Computed values

| formula | space group | system | theory | remark | result |
|---|---|---|---|---|---|
| MnSr$_{2}$S$_{2}$F$_{2}$ | P$\bar{4}$m2, no. 115 | - | r²SCANh | - | computed widest gap near the Fermi level 3.740 eV; computed gap between filled and empty levels 3.740 eV; largest spin moment on one atom 4.356 μB |
| LaPt2Ni3 | P6/mmm | - | HSE06 | - | computed band gap 0.0 eV |
| Pd4Te | P-421c | (001) surface, 5.7 Å film | r2SCAN | - | surface energy 1.2 J/m2 |
| LiBa3Ta2O9 | P-3m1 | Ru substituting for Ta, 1 in 6 | MACE-MPA-0 (machine-learned potential) | - | substitution energy 6.5 eV |
| intermetallic Hf$_{3}$TiRu$_{2}$ | Amm2, no. 38 | - | PBEsol | - | density of states within about 0.4 eV of the Fermi level 0.968 states/eV per atom; energy of mixing from Hf2Ru and Ti2Ru in the I4/mmm structure 21.64 meV/atom |
| intermetallic Mg$_{2}$AuAg | P4/mmm, no. 123 | neutral Mg$_\text{Au}$, 32-atom supercell | PBEsol | - | density of states within about 0.4 eV of the Fermi level 0.290 states/eV per atom |
| intermetallic YScInAl | F$\bar{4}$3m, no. 216 | - | HSE06 | - | computed band gap 0.0 eV |
| intermetallic ZrTi$_{3}$Mn$_{2}$ | P4/mmm, no. 123 | Fe$_\text{Mn}$, 1 out of 8 | r²SCAN+rVV10 | - | density of states within about 0.4 eV of the Fermi level 0.972 states/eV per atom |
| CsK$_{2}$Cl$_{3}$ (cesium potassium chloride) | Immm, no. 71 | (010)-oriented surface, thickness t = 6.6 Å | PBEsol | - | ionization energy 6.0 eV |
| intermetallic MgLa$_{3}$Y$_{2}$ | P4/mmm, no. 123 | (110)-oriented surface, thickness t = 10.3 Å | TASK | - | work function 2.4 eV |
| ZrNiCuSi$_{2}$ (zirconium nickel copper silicide) | I$\bar{4}$m2, no. 119 | (100)-oriented surface, thickness t = 7.4 Å | r²SCAN+rVV10 | - | surface energy 2.5 J/m2 |
| SnAt$_{2}$ | - | In$_\text{Sn}$ in a sheet, 1 out of 12 | HISS | doubtful | computed widest gap near the Fermi level 0.794 eV |
| Sn$_{3}$Ge$_{12}$Si | P3m1, no. 156 | neutral F$_\text{i}$, 48-atom supercell | r2SCAN | doubtful | net spin moment of the cell 0.335 μB; largest spin moment on one atom 0.030 μB |
| Sc$_{3}$GeN | P4/mbm, no. 127 | (100)-oriented surface, thickness t = 12.2 Å | PBEsol | - | computed band gap 0.0 eV |
| Sc6IrAg5 | Immm | Cd substituting for Ag (site 1 of 3), 1 in 10 | SG4 | - | density of states within about 0.4 eV of the Fermi level 0.819 states/eV per atom |
| WPO$_{5}$ | C2/c, no. 15 | S$_\text{O}$ (site 1 of 3), 1 out of 20 | r²SCAN-L | - | density of states within about 0.4 eV of the Fermi level 0.335 states/eV per atom |